Computed values

The (12-32) surface of Sc3TiO6 [R-3] was studied in r²SCAN+rVV10, where its specific surface energy equals 1.65 J m-2.
A (112)-oriented surface of NbW [Cmmm, orthorhombic] was studied in r²SCAN+rVV10, where its specific surface energy equals 3.50 J m-2.
A (010)-oriented surface of SrMg7Cd24Te32 [Fmm2, orthorhombic] was studied in r²SCAN, where its specific surface energy equals 0.29 J m-2.
Within r²SCAN, the (21-32) surface of PrPt3Cu2 [P6/mmm] is found to have a specific surface energy of 1.65 J m-2.
Within r²SCAN, a (021)-oriented surface of W11Al4 [P-1, triclinic] is found to have a specific surface energy of 2.95 J m-2.
A (023)-oriented surface of Zr4GaN2 [Cmcm, orthorhombic] was studied in r²SCAN, where its specific surface energy equals 1.92 J m-2.
Within r²SCAN, the (11-20) surface of BaCa6O(PO4)4 [R-3m] is found to have a specific surface energy of 0.87 J m-2.
A (11-1)-oriented surface of Sr2LaSbO6 [P2_1/c, monoclinic] was studied in r²SCAN, where its specific surface energy equals 1.07 J m-2.
Within r²SCAN, a (103)-oriented surface of Rh2CdGe [P4/mmm, tetragonal] is found to have a specific surface energy of 1.35 J m-2.
Within r²SCAN, a (0001)-oriented surface of glaserite-type K3ScV2O8 (remark: may be polar) is found to have a specific surface energy of 0.80 J m-2.
Within r²SCAN, a (221)-oriented surface of YNi4Pt [Cmmm, orthorhombic] is found to have a specific surface energy of 2.02 J m-2.
The (221) surface of LuAlB4 [Cmmm] was studied in r²SCAN+rVV10, where its specific surface energy equals 2.22 J m-2.
A (001)-oriented surface of RbZn4As3 [P4/mmm, tetragonal] was studied in r²SCAN, where its specific surface energy equals 0.28 J m-2.
Within r²SCAN, a (0001)-oriented surface of Y4Rh9Si5 [R-3m, rhombohedral] is found to have a specific surface energy of 1.80 J m-2.
A (112)-oriented surface of TaRhGe [Pnma, orthorhombic] was studied in r²SCAN, where its specific surface energy equals 1.97 J m-2.
The (101) surface of Y2IrGa8 [P4/mmm] was studied in r²SCAN, where its specific surface energy equals 1.13 J m-2.
A (110)-oriented surface of purple plague (AuAl2) was studied in r²SCAN, where its specific surface energy equals 1.33 J m-2.
Within r²SCAN+rVV10, a (01-12)-oriented surface of Li4Mg [R-3m, rhombohedral] is found to have a specific surface energy of 0.64 J m-2.
Within r²SCAN, a (101)-oriented surface of V32N3 [P2/m, monoclinic] is found to have a specific surface energy of 2.85 J m-2.
The (10-12) surface of Zr4GaC3 [P63/mmc] was studied in GGA-PBEsol, where its specific surface energy equals 2.34 J m-2.
A (041)-oriented surface of Ca3Ni2Ge3 [Cmcm, orthorhombic] (NM calculation) was studied in GGA-PBEsol, where its specific surface energy equals 0.83 J m-2.
A (0001)-oriented surface of Zr4AlSnC2 [P-6m2, hexagonal] was studied in r²SCAN, where its specific surface energy equals 2.01 J m-2.
The (112) surface of ScNiGa5 [P4/mmm] (no spin) was studied in r²SCAN, where its specific surface energy equals 0.96 J m-2.
A (100)-oriented surface of Ca8N5 [F-43m, cubic] was studied in r²SCAN+rVV10, where its specific surface energy equals 0.70 J m-2.